| crystal | symmetry | system | method | remark | result |
|---|---|---|---|---|---|
| zinc-blende GeSi | F-43m | Br on Ge's site, ordered model, charge +1, no free-carrier scattering, 1e20 defects/cm³ | HSE06 (partly with r2SCAN force constants) + T-matrix and Boltzmann transport | the same calculation in r2SCAN missed its lab check on dopants that give free carriers; rough, as its electronic state depends on the k-points; the real, disordered material conducts heat much less well; rough, as an atom is too loosely held to be harmonic | κL at 200 K 49.2 W/(m K); κL at 400 K 29.6 W/(m K); κL at 600 K 22.8 W/(m K) |
| reaction SiF2CH3* → SiFCH3* + F* on Ru/Si-terminated CsCl-type RuSi(110) | - | - | rev-vdW-DF2 | - | length of the breaking Si-F bond in the transition state 2.91 angstrom; magnitude of the TS imaginary frequency with the slab atoms held fixed 28 cm-1; q_Bader(ads) at the TS -0.41 e; zero-point energy correction to the forward activation energy -0.03 eV |
| gas-phase silylation Rh(C2H4)2Cp + SiH4 → Rh(C2H4)2(SiH3) + CpH | - | - | transition-state theory with Eckart tunneling on PBE0-D3(BJ)//ωB97X-D3(BJ) | not checked against measurements; a lower saddle may exist | log10(k∞/cm³ molecule⁻¹ s⁻¹) at 100 °C -32.8; log10(k∞/cm³ molecule⁻¹ s⁻¹) at 200 °C -28.7; log10(k∞/cm³ molecule⁻¹ s⁻¹) at 300 °C -26.0; log10(k∞/cm³ molecule⁻¹ s⁻¹) at 400 °C -24.0 |
| N vacancy near the heterointerface of Al0.25Ga0.75N grown pseudomorphically on GaN(0001) | - | Al0.25Ga0.75N side of interface 1, which is the Ga-polar (0001) face of GaN, 6.1 Å in, 1 Al + 3 Ga nearest neighbours | r2SCAN | one site in one model; one charge is only metastable; the same calculation in HSE06 missed its lab check | Et − Ev (+3/+2), GaN -0.06 eV; Et − Ev (+3/+1), GaN -0.07 eV; Et − Ev (+2/+1), GaN -0.08 eV; Et − Ev (+1/0), GaN 2.49 eV; Et − Ev (0/-1), GaN 2.76 eV |
| amorphous Ta2O5 with 4.7 OH per nm² | - | reaction O-H* + hexyne → O-(hexyne·H)* (hexyne = 3-hexyne), 1.27 nm² cell | ωB97M-V//r2SCAN+rVV10 | r2SCAN+rVV10 missed its lab check on barriers; a lower path may exist; one patch of a glass that a learned potential made; the saddle may be that of another motion; the slab has a lower form | activation energy from the adsorbed state 1.62 eV; ETS relative to the separated reactants 0.63 eV |
| zinc- and hafnium-codoped wurtzite GaN, with 12.5% and 12.5% of cation sites occupied, respectively | - | stress-free, single Ga36Zn6Hf6N48 special quasirandom structure, collective polarization reversal through the hexagonal-BN-like intermediate | r2SCAN+rVV10 | - | average displacement of the anions with respect to the cations 1.234 angstrom; effective charge per anion over the polarization reversal path -2.99 e |
| a-In–Ga–Zn–O with cation ratio In:Ga:Zn = 1:3:6 | - | Ga atom (bonded to 4 O at 1.79 to 1.89 Å), defect-free quenched configuration #3 | r2SCAN with semicore states | such values missed their lab check; a learned potential made the glass | C_Q (e²qQ/h) of ⁷¹Ga -17.3 MHz |
| gas-phase reaction WOF4(SMe2) → WOF4 + Me2S | - | - | ωB97M-V//PBE0-D3(BJ) | this method missed its lab check | bond dissociation enthalpy at 298 K 77.5 kJ/mol; ΔGr at 298 K and 1 bar 31 kJ/mol; ΔGr at 500 K and 1 bar -1 kJ/mol; ΔGr at 700 K and 1 bar -32 kJ/mol |
| orthorhombic (Pca2_1) Hf0.5Zr0.5O2(001) ferroelectric capacitor with Hf(0001) electrodes at zero bias | - | 8 cation planes thick, ordered alloy, hcp Hf strained to fit the film, abrupt single-domain model, polarization counted from cubic fluorite, planes counted from the interface that the polarization points away from | r2SCAN+rVV10 | not checked against measurements; the electrode is strained by up to 5.1% | average cation Bader charge in cation layer 7 2.66 e; average cation Bader charge in cation layer 8 2.06 e |
| dissociative ionization of gaseous RhH2F into RhH2 + F⁺ + 2 e⁻ by electron impact | - | - | B2GP-PLYP-D3(BJ)//ωB97X-D3(BJ) | not checked against measurements; a species has a lower, rearranged form | thermodynamic threshold energy at 0 K 20.98 eV |
| bare α-Al2O3(0001) | - | C atom (bonded to 3 H and N; C-N 1.45 Å) of intact adsorbed ZrCp(NMe2)3, coverage 0.73 per nm² | PBEsol ΔSCF on r2SCAN+rVV10 geometries | not checked against measurements; partly dissociated, with a bond stretched by over 18%; at best metastable, as a reacted form is lower | C 1s BE shift vs. C bonded to 3 H and N in ZrCp(NMe2)3(g) 0.20 eV |
| the reaction CH2CC* → CH2* + C2* on Si-terminated MnP-type RhSi(011) (axes b < a < c) | - | - | harmonic transition-state theory on rev-vdW-DF2 | this method missed its lab check on barriers | decadic logarithm of the forward rate coefficient in s⁻¹ at 200 °C 0.4; decadic logarithm of the forward rate coefficient in s⁻¹ at 300 °C 2.6; decadic logarithm of the forward rate coefficient in s⁻¹ at 400 °C 4.3; log10 of the reverse reaction rate per site in s⁻¹ at unit coverages and 300 °C 8.1 |
| the gas-phase dissociation Cu(acac)(CNMe)⁻ → Cu(acac)⁻ + CNMe | - | CNMe: methyl isocyanide, acac: acetylacetonato | ωB97M-V//ωB97X-D3(BJ) | not checked against measurements; the ion is at best metastable; a dipole-bound anion wouldn't show in this basis | ΔE_diss(0 K) 1.34 eV |
| intermetallic OsAl | Pm-3m, #221 | boron trapped by the aluminum vacancy, B with 8 Os and 6 Al neighbors, incl. vacancy formation, μ_B from B2H6 with H2 released, μ_Al from pure Al | PBEsol on rescaled r2SCAN geometries | not checked against measurements | energy of solution ΔE_sol (ZPE not included) 1.93 eV; ΔE_sol (with r2SCAN ZPE correction) 1.54 eV |
| Mo(110), with half a layer of O in threefold hollows (2×1) | - | N atom (in C6H16NSi; bonded to 2 C and Si) of reacted SiH3(NiPr2) (split into C6H16NSi (on O) and H (on Mo)), coverage 0.89 per nm² | PBEsol ΔSCF on r2SCAN+rVV10 geometries | not checked against measurements; other products may be lower; the hole is probably overscreened in this small cell | N 1s core-level shift with respect to gaseous SiH3(NiPr2) (its N bound to 2 C and Si) after addition of the adsorbate-free surface work function -0.19 eV |
| Si | - | N(Si)–O(i), charge 0, spin 1/2, about C1 symmetry, nucleus: N with 3 Si at 1.79 to 1.85 Å, part of the defect, 3.21 Å from the atom with the most spin | PBEsol on HSE06 geometries | - | isotropic part of the nitrogen-14 hyperfine tensor 25.3 MHz; nitrogen-14 anisotropic hyperfine parameter (A∥ − a)/2 1.05 MHz; ¹⁴N NQCC -2.47 MHz; Voronoi spin population of the atom 0.048 electrons |
| the reaction IrF2* → IrF* + F* on Ir(111) | - | - | harmonic transition-state theory on r2SCAN+rVV10//rev-vdW-DF2 | the same calculation in rev-vdW-DF2 missed its lab check on barriers | decadic logarithm of the forward rate coefficient in s⁻¹ at 200 °C 10.7; decadic logarithm of the forward rate coefficient in s⁻¹ at 300 °C 11.0; decadic logarithm of the forward rate coefficient in s⁻¹ at 400 °C 11.2; log10 of the reverse reaction rate per site in s⁻¹ at unit coverages and 300 °C 7.9 |
| dissociation of adsorbed Co(CH2CHCH)(CO)3 into adsorbed Co(CO)3 and CH2CHCH on the Si-terminated CoSi2(111) surface | - | - | harmonic transition-state theory on r2SCAN+rVV10//rev-vdW-DF2 | the same calculation in rev-vdW-DF2 missed its lab check on barriers; further bonds break past the saddle | decadic logarithm of the forward rate coefficient in s⁻¹ at 200 °C 7.9; decadic logarithm of the forward rate coefficient in s⁻¹ at 300 °C 8.8; decadic logarithm of the forward rate coefficient in s⁻¹ at 400 °C 9.3; log10 of the reverse reaction rate per site in s⁻¹ at unit coverages and 300 °C 5.3 |
| gas-phase ligand exchange Al(CH3CH(CH3)O)(CH3)2 + SiH2Cl2 → Al(CH3)2Cl + SiH2ClOCH(CH3)2 | - | - | ωB97X-D3(BJ) | - | distance between the newly bonded Al and Cl atoms in the first product 2.11 angstrom; MBO of the newly formed Al–Cl bond in product 1 1.14; Hirshfeld stockholder charge on the first product's aluminum atom 0.58 e; interatomic distance R(Si-O) of the newly created bond in the second product 1.63 angstrom; Mayer bond order of the new Si-O bond in the second product 1.21; Hirshfeld charge on Si in the second product 0.40 e |
| shorted parallel-plate capacitor made of (0001)-oriented WZ Al0.75Sc0.25N and (111)-oriented, tantalum-terminated TaN electrodes | - | 8-cation-layer film, minority cations ordered in zigzag chains, NaCl-type TaN electrodes strained to the film's lattice, monodomain, sharp interfaces | r2SCAN+rVV10 | this method missed its lab check; an electrode reconstructed; includes any change in the interface's bonding | change in the interfacial barrier EC − EF on ferroelectric switching (P away from minus toward the electrode) -0.25 eV; change in electron Schottky barrier height on polarization reversal, scaled to a thick film (P away from minus toward the electrode) -0.24 eV; effective screening length -0.009 angstrom |
| the gas-phase dissociation HfH(NMe2)3⁺ → Hf(NMe2)3⁺ + H | - | - | ωB97M-V//ωB97X-D3(BJ) | not checked against measurements | ΔE_diss(0 K) 1.46 eV |
| gas-phase dissociation SiH3(NMe2) → SiH3 + NMe2 | - | - | r2SCAN-D4//ωB97X-D3(BJ) | not checked against measurements | 0 K bond dissociation energy 3.44 eV |
| LuNi4As2 (lutetium nickel arsenide) | P42/mnm, #136 | geometry optimized at the r²SCAN level | LAK + Boltzmann transport with a constant mean free path | not checked against measurements | three-axis-averaged transverse orbital Δρ/ρ(0) at Bℓ = 100 T nm (ℓ the mean free path) 3.1 %; three-axis-averaged transverse orbital Δρ/ρ(0) at Bℓ = 1000 T nm (ℓ the mean free path) 57 %; longitudinal orbital magnetoresistance Δρ/ρ at Bℓ = 100 T nm, averaged over three axes 1.5 %; longitudinal orbital magnetoresistance Δρ/ρ at Bℓ = 1000 T nm, averaged over three axes 21 % |
| single gas-phase pair of neutral Cu and Ru atoms | - | lowest state found, referenced to the free atoms | scalar-relativistic MP2 | not checked against measurements; less sure, as one determinant describes the pair poorly | interatomic potential energy U(r) at r = 1 Å 121.8 eV; interatomic potential energy U(r) at r = 1.1 Å 75.38 eV; interatomic potential energy U(r) at r = 1.2 Å 46.14 eV; interatomic potential energy U(r) at r = 1.5 Å 10.49 eV |
| GaAs (gallium arsenide) | - | O(i), charge state -2, free-carrier scattering neglected | PBEsol (partly with r2SCAN force constants) + T-matrix and Boltzmann transport | the same calculation in r2SCAN missed its lab check on dopants that give free carriers; the defect's scattering is probably a little low | phononic thermal conductivity at 300 K with 1 × 10¹⁷ defects per cubic centimeter 35.9 W/(m K); lattice thermal conductivity κL (300 K, 1e18 defects/cm³) 35.5 W/(m K); lattice thermal conductivity at 300 K for a defect concentration of 1 × 10¹⁹ cm⁻³ 32.1 W/(m K); kph (300 K, defect conc. 1e20 cm⁻³) 20.3 W/(m K); lattice thermal conductivity at 300 K for a defect concentration of 1 × 10²¹ cm⁻³ 8.45 W/(m K) |
| surface-bound RuF4 on aluminum-terminated RuAl(100) | - | - | rev-vdW-DF2 | this method missed its lab check on binding energies | adsorption free energy in the harmonic approximation at 200 °C and 10 Pa -6.88 eV; adsorption free energy in the harmonic approximation at 300 °C and 10 Pa -6.58 eV; adsorption free energy in the harmonic approximation at 400 °C and 10 Pa -6.28 eV |
| the aqueous cleavage of the Si-O bond of Si(OH)2F-OSiH3 (a cluster model of SiO2) by acetic acid | - | 3 further explicit waters, etchant at 1 mol/L, associative path | PBE0-D3(BJ)/SMD//B3LYP-D4 | this method missed its lab check; in ωB97M-V/SMD it lies below a neighboring minimum, so is no barrier from that side | ΔG(separated reactants → TS1) for Si-O formation with 2 H transfers at 25 °C 38.5 kJ/mol; ΔG of TS2 vs. separated reactants (H transfer, 25 °C) 64.4 kJ/mol |
| rock-salt ZrN | Fm-3m, #225 | As(N)–V(N), at the global minimum of its migration energy profile | PBEsol | a rival form or path lies close; not checked against measurements | P_min, lowest principal value of the elastic dipole tensor Pij (P > 0 for expansion) 21.4 eV; intermediate eigenvalue of the elastic dipole tensor (positive for lattice expansion) 26.1 eV; maximum eigenvalue of the elastic dipole tensor Pij (positive = expansive) 26.1 eV |
| freestanding (001)-oriented brookite (Pbca) TiO2 film 6 cation layers thick | - | NH3 adsorbed on both surfaces at 2 per 50 Å² each, indexed to lattice parameters 9.2, 5.4 and 5.1 Å | r2SCAN+rVV10 | - | binding energy per adsorbed NH3 relative to the pristine film (negative for favorable binding) -1.273 eV |
| a-SiO2 (4.1 OH/nm²) | - | reaction O-H* + InCp → O-In* + CpH (InCp = (cyclopentadienyl)indium), 1.45 nm² supercell | HSE06-D3(BJ)//r2SCAN+rVV10 | r2SCAN+rVV10 missed its lab check on barriers; one patch of a glass that a learned potential made; the slab has a lower form | ETS relative to the separated reactants -0.05 eV |
| gas-phase DI process e⁻ + SnCl(NH2)3 → 2e⁻ + SnCl(NH2)2⁺ + NH2 | - | - | r2SCAN-D4//ωB97X-D3(BJ) | not checked against measurements | thermodynamic threshold energy at 0 K 10.24 eV |
| H atom transfer from adsorbed CH3NH2 to the Si-terminated NbSi2(10-12) surface, leaving CH3NH* | - | - | RPBE//rev-vdW-DF2 | - | transition-state energy referenced to the vapour-phase reactant 0.57 eV |